LDA gives In3As2P in I-4m2 a polycrystalline shear modulus in the Voigt-Reuss-Hill approximation of 29.67 GPa, an aggregate Young's modulus Y (VRH) of 77.00 GPa, a C11 of 109.3 GPa, a C12 of 30.66 GPa, a C13 of 50.38 GPa and a C33 of 88.80 GPa.